## MgZnO<sub>2</sub> (space group P-3m1)
MACE-MPA-0+D3(BJ) (machine-learned potential) results
volume: 9.7 Å³/atom

## PdAuSn<sub>8</sub> (space group C222), biaxial ε<sub>∥</sub> = +2%, (001) plane
GGA-PBEsol results
calculated band gap: 0.00 eV

## NiO (space group Fm-3m)
rVV10 results
remark: not the ground state
net magnetic moment: 0.93 μB/atom

## HfZr<sub>3</sub>O<sub>8</sub> (space group Immm)
PET-OMat-S (machine-learned potential) results
volume: 13.0 Å³/atom

## Al3B5N8 (space group Cm), +2% uniaxial strain along [100]
r²SCAN results
mean electron effective mass: 0.40 m_e

## HfSnS<sub>4</sub> (space group P-4m2), at 6 GPa
GGA-PBEsol results
calculated band gap: 0.00 eV

## PtAl<sub>3</sub> (space group R-3m), at the lattice parameters of NiAl<sub>3</sub>
r²SCAN results
density of states within about 0.2 eV of the Fermi level: 0.284 states/eV per atom
mean Fermi velocity: 7.977 10⁵ m/s

## HfZrVSe<sub>6</sub>, isolated sheet, both in-plane lattice constants changed by +2%
GGA-PBE results
density of states within about 0.2 eV of the Fermi level: 0.460 states/eV per atom
spin polarisation near the Fermi level: 15.84 %
largest spin moment on one atom: 2.392 μB

## Cd<sub>2</sub>SSe (space group R3m)
GGA-PBEsol results
lattice constant a: 4.212 Å
lattice constant c: 20.67 Å
density: 5.267 g/cm³
mean distance to the nearest neighbour: 2.553 Å

## Na6O2ClI (space group P4/mmm)
MACE-MPA-0 (machine-learned potential) results
volume: 20.7 Å³/atom

## Ga<sub>4</sub>AlP<sub>5</sub> (space group Imm2), biaxial ε<sub>∥</sub> = -1.5%, (010) plane
PET-OMat-S (machine-learned potential) results
energy relative to the unstrained cell: 5.106 meV/atom
mean in-plane stress, positive in tension: -2.618 GPa

## BaAlSiH (space group P3m1), biaxial ε<sub>∥</sub> = -0.5%, (0001) plane
GGA-PBE results
mean electron effective mass: 0.29 m_e

## Al<sub>3</sub>P<sub>2</sub>As (space group P3m1)
GGA-PBE results
lattice constant a: 3.945 Å
lattice constant c: 9.665 Å
density: 2.776 g/cm³
mean distance to the nearest neighbour: 2.398 Å
shortest distance from As to its first shell of neighbours: 2.442 Å
longest distance from As to its first shell of neighbours: 2.475 Å

## PTaF<sub>8</sub> (space group Cmmm), at 1.5 GPa
HSE06@PBE results
calculated band gap: 3.82 eV

## InAlBi2 (space group R-3m)
GGA-PBE results
volume: 29.2 Å³/atom

## SnNbGe<sub>2</sub> (space group Pmm2)
GGA-PBE results
volume: 25.2 Å³/atom

## NiCoB<sub>2</sub> (space group P2<sub>1</sub>/m)
MACE-MPA-0 (machine-learned potential) results
shear modulus (Hill average): 116.2 GPa
Young's modulus (Hill average): 302.6 GPa
Poisson's ratio (Hill average): 0.301
longitudinal speed of sound in a polycrystal: 7.478 km/s
transverse speed of sound in a polycrystal: 3.986 km/s
elastic Debye temperature: 665.6 K

## MgTiO<sub>3</sub> (space group P4mm)
PBE+D3(BJ) results
lattice constant a: 3.700 Å
lattice constant c: 4.552 Å
density: 3.202 g/cm³
mean distance to the nearest neighbour: 1.881 Å
lab value: MgTiO3 (hexagonal, R-3): density = 3.91 g/cm³

## GaAl<sub>3</sub>N<sub>4</sub> (space group Cm)
r²SCAN results
volume: 10.6 Å³/atom

## rocksalt LaAs (space group Fm-3m), biaxial ε<sub>∥</sub> = -1%, (001) plane
GGA-PBEsol results
remark: without LO-TO splitting
highest zone-center phonon frequency: 141 cm-1

## TiGe<sub>3</sub>O<sub>8</sub> (space group C2/m), under biaxial strain of +2% in the (010) plane, other dimensions fixed
r²SCAN results
mean electron effective mass: 1.26 m_e

## Hf2TiNbN4 (space group R3m)
GGA-PBE results
density of states within about 0.2 eV of the Fermi level: 0.370 states/eV per atom

## Sr3ZrHfTiO9 (space group Amm2), +0.75% biaxial strain in the (100) plane
PET-OMAD-S (machine-learned potential) results
volume: 13.4 Å³/atom

## MgNi<sub>2</sub>O<sub>3</sub> (space group P-3m1), biaxial ε<sub>∥</sub> = -3%, (0001) plane
r²SCAN results
remark: doubtful
hole mass (harmonic mean over directions): 1.296 m_e

## α-SnCN2H5I3 (space group Amm2), +3% uniaxial strain along [010], other dimensions held
PBEsol+D3(BJ) results
mean electron effective mass: 0.21 m_e

## ZnMnSSe (space group R3m)
PET-OMat-S (machine-learned potential) results
remark: not the ground state
lowest optical phonon at the zone centre (negative if imaginary): 58.64 cm⁻¹

## BaMnZn<sub>2</sub> (space group P4/mmm), in the ferromagnetic phase
GGA-PBE results
lattice constant a: 3.412 Å
lattice constant c: 7.559 Å
density: 6.096 g/cm³
mean distance to the nearest neighbour: 2.832 Å

## MnCo<sub>4</sub>Ni<sub>3</sub> (space group P-4m2), biaxial ε<sub>∥</sub> = +1.5%, (100) plane
GGA-PBEsol results
net magnetic moment: 1.42 μB/atom

## CuMgO2 (space group P3m1, no. 156)
LDA results
net magnetic moment: 0.00 μB/atom

## Hf<sub>2</sub>Zr<sub>2</sub>C<sub>3</sub>N (space group R3m)
MACE-MPA-0 (machine-learned potential) results
elastic constant C44: 190.9 GPa

## Mo<sub>3</sub>Mn<sub>3</sub>IrCo (space group Pm), at the lattice parameters of Mo<sub>3</sub>Mn<sub>3</sub>IrPt
LDA results
density of states within about 0.2 eV of the Fermi level: 1.357 states/eV per atom
spin polarisation near the Fermi level: -2.44 %
largest spin moment on one atom: 1.127 μB

## cristobalite-type BPO<sub>4</sub>
GGA-PBEsol results
lattice constant a: 4.385 Å
lattice constant c: 6.674 Å
density: 2.738 g/cm³
mean distance to the nearest neighbour: 1.478 Å
lab value: a = 4.33 Å (powder, X-ray diffraction), density = 2.802 g/cm³ (high-cristobalite type, X-ray density)